{"formula": "HgZn5Se2Te4", "sg": "#156", "xc": "PBEsol", "heat of formation [eV per atom]": -0.40}
{"formula": "Pb3O4", "sg": "P42/mbc", "case": "+2% biaxial strain in the (100) plane, other dimensions held", "xc": "r2SCAN", "remark": "doubtful", "harmonic mean of the directional hole effective masses [mₑ]": 1.262}
{"formula": "Li2LaRh", "sg": "#63", "xc": "PBEsol", "mean atomic volume [A^3/atom]": 20.6}
{"formula": "Ca2LaNbO6", "sg": "#12", "case": "using the Sr2LaNbO6 cell parameters", "xc": "HSE06", "computed band gap [eV]": 4.47}
{"formula": "ZrIr7", "sg": "Fm-3m", "case": "-2% uniaxial strain along [110]", "xc": "r2SCAN", "mean atomic volume [A^3/atom]": 14.7}
{"formula": "TaNbV2C3", "sg": "#160", "xc": "MS-PBEl", "remark": "doubtful: it includes the strain energy of another functional's geometry", "heat of formation [eV per atom]": -0.47}
{"formula": "NiAs-type BaO", "sg": "P63/mmc", "case": "-1% biaxial strain in the (10-10) plane", "xc": "rigid-ion Morse (force field)", "strain energy E_s [meV/atom]": 1.305, "mean in-plane stress σ_∥ (positive = tensile) [GPa]": -1.011}
{"formula": "Ga2Al6P6BiSb", "sg": "#8", "case": "under 1.5 GPa", "xc": "PBEsol", "remark": "doubtful: the average over energy may be far from the value at the Fermi level itself, and can even change the other way", "DOS near E_F (about ±0.4 eV) [states/eV per atom]": 0.123}
{"formula": "Cr2Co3Ir3", "sg": "#69", "case": "uniaxially strained by +2.25% along [100]", "xc": "PBEsol", "remark": "doubtful", "DOS near E_F (about ±0.2 eV) [states/eV per atom]": 1.008, "near-E_F spin polarization [%]": 26.12, "maximum local spin moment [Bohr magnetons]": 1.601, "strain energy E_s [meV/atom]": 6.535, "uniaxial normal stress (compression negative) [GPa]": 7.071}
{"formula": "KLa2NbO6", "sg": "#146", "xc": "PBEsol", "remark": "doubtful", "harmonic mean of the directional hole effective masses [mₑ]": 2.707}
{"formula": "Ni9ZnBi2", "sg": "P4/mmm", "case": "on the lattice of Ni9ZnSb2", "xc": "SevenNet-0 (machine-learned potential)", "G_H [GPa]": 65.12, "Young's modulus (Voigt–Reuss–Hill average) [GPa]": 175.5, "C11 [GPa]": 265.8, "C12 [GPa]": 157.8, "C13 [GPa]": 156.7, "C33 [GPa]": 255.0}
{"formula": "SrMnIn3", "sg": "Pm-3m", "case": "+2% uniaxial strain along [001]", "xc": "MACE-MPA-0+D3(BJ) (machine-learned potential)", "strain energy E_s [meV/atom]": 3.702, "uniaxial normal stress (compression negative) [GPa]": 2.170}
{"formula": "Ba2La2Cu2Se3S3", "sg": "#6", "case": "+3% (001) biaxial strain", "xc": "HSE06", "computed minimum vertical band gap [eV]": 1.939, "strain energy E_s [meV/atom]": 13.91, "mean in-plane stress σ_∥ (positive = tensile) [GPa]": 2.508}
{"formula": "CaPt2Au4", "sg": "I4/mmm", "case": "-1.2% uniaxial strain along [110]", "xc": "r2SCAN", "⟨ε_⊥⟩ [%]": 0.389}
{"formula": "ScInSe2", "sg": "#164", "xc": "PBEsol", "mean atomic volume [A^3/atom]": 24.6}
{"formula": "Zr4CrFe3", "sg": "#123", "case": "using the Ti4CrFe3 cell parameters", "xc": "PBEsol", "DOS near E_F (about ±0.2 eV) [states/eV per atom]": 0.736}
{"formula": "In3Se2S", "sg": "#156", "case": "under 3 GPa", "xc": "r²SCAN+D3(BJ)", "G_H [GPa]": 22.13, "Young's modulus (Voigt–Reuss–Hill average) [GPa]": 57.72, "C11 [GPa]": 89.28, "C12 [GPa]": 37.13, "C13 [GPa]": 30.25}
{"formula": "BaMgF4", "sg": "Cmcm", "xc": "HSE06", "largest Ba–ligand distance in the first coordination shell [angstrom]": 3.015}
{"formula": "Hf4SnS8Te2", "sg": "#156", "xc": "MVS", "DOS near E_F (about ±0.4 eV) [states/eV per atom]": 0.251}
{"formula": "Sc4SnTe4", "sg": "#12", "xc": "r2SCAN", "density ρ [g/cm3]": 5.253, "average distance from each atom to its closest neighbor [angstrom]": 2.920, "unit cell dimension a [angstrom]": 13.93, "b [angstrom]": 4.145, "length of lattice vector c [angstrom]": 10.25, "β (conventional cell) [degrees]": 120.2}
{"formula": "chalcopyrite CdSiAs2", "measured": "formation enthalpy = -74.5 kJ/mol", "xc": "HSE06", "remark": "doubtful: it includes the strain energy of another functional's geometry", "heat of formation [eV per atom]": -0.21}
{"formula": "W2VCo2Si4", "sg": "P3m1", "xc": "r2SCAN", "DOS near E_F (about ±0.2 eV) [states/eV per atom]": 0.263}
{"formula": "Mg2N2S", "sg": "#12", "xc": "PBEsol", "DOS near E_F (about ±0.4 eV) [states/eV per atom]": 0.381}
{"formula": "YMnRuGe2", "sg": "#119", "xc": "PBEsol+DMFT", "largest long-lived d-shell local moment in the paramagnetic state [Bohr magnetons]": 2.755, "maximum equal-time d-shell moment [Bohr magnetons]": 3.092}